First-principles data

At the r2SCAN level, an C atom in an interstitial site at the Σ9 (221) symmetric tilt grain boundary with tilt axis [1-10] in CsCl-type RuAl (1 solute atom per 0.80 nm²) (remark: not checked against measurements) shows a free-surface minus interface segregation energy per solute atom (Rice-Wang, negative = embrittling), with the solute at its as-cleaved surface site of -0.31 eV, a W_sep(segregated) − W_sep(clean), as-cleaved solute position of -0.06 J m-2 and a free-surface segregation energy of an interstitial solute in bulk RuAl, solute at its post-cleavage position without relocation (negative if favourable) of -1.28 eV.

At the r2SCAN+rVV10 level, a lone Ta ad-atom on Co(0001) (remark: this method missed its lab check on barriers) shows a ΔE_hop, easy direction of 0.237 eV.

At the r2SCAN+rVV10 with HSE06 band edges level, Al on the Ge site (Al_Ge) in alpha-GeSe (each chemical potential set to the energy per atom of the pure element) (remark: not checked against measurements) shows a defect formation energy with EF halfway between the VBM and CBM of -0.25 eV and a q minimizing the formation energy E_f(q) at EF = Eg/2 above the VBM of 0.00 e.

According to r2SCAN with semicore states, an O atom (bonded to 2 In, 1 Ga and 1 Zn at 1.93 to 2.27 Å) (the lower in coupling of 2 such) in InGaZnO4 with an amorphous structure (quenched structure 6, no defects) (remark: such values missed their lab check; a learned potential made the glass) has a ¹⁷O quadrupolar coupling constant C_Q of -2.22 MHz.

At the ωB97M-V//ωB97X-D3(BJ) level, the gas-phase dissociation SiCpF2⁺ (rearranged) → SiF2⁺ + Cp (remark: not checked against measurements) shows a dissociation energy at 0 K of 5.06 eV.

According to harmonic transition-state theory on rev-vdW-DF2, surface decomposition of SiHCH2CHCH2* to SiCH2CHCH2* + H* on the Si termination of CoSi2(111) (remark: this method missed its lab check on barriers) has a log10 kf(200 °C) in s⁻¹ of 4.9, a log10 kf(300 °C) in s⁻¹ of 6.5, a log10 kf(400 °C) in s⁻¹ of 7.7 and a log10 of the site-normalized backward rate constant in s⁻¹ at unit coverages, 300 °C of 4.1.

According to r2SCAN, a regular Si-Si bond with added H and Cl near the interface of SiO2 on Si(001) (model 2) (1.9 Å deep in Si, measured from interface 1) (remark: one site in one model; shallow levels aren't counted) has a stable charge q for EV ≤ EF ≤ EC of Si of 0.00 e.

According to HSE06 ΔSCF on r2SCAN+rVV10 geometries, a surface O atom (bonded to 2 Zr, and to Zr of the adsorbate; 0.4 Å below the adsorbate-free surface's top heavy atom) beside the adsorbed product of the step (O)2Zr(NMe2)2* + H2O → (O)2Zr(NMe2)(OH)* + HNMe2 (earlier: Zr(NMe2)4 binds at O-H and loses NMe2 as HNMe2, then the grafted group loses NMe2 as HNMe2 to another O-H) on hydroxylated monoclinic ZrO2(-111), with 4.5 bridging OH per nm² (coverage 0.75 per nm²) (remark: its lab check passed, but had no case like this; the product may have lower forms) has an O 1s BE (vs. E_vac of the adsorbate-free surface, one-point calibration to experiment) of 534.23 eV and a ΔBE(O 1s) vs. the substrate peak of -0.40 eV.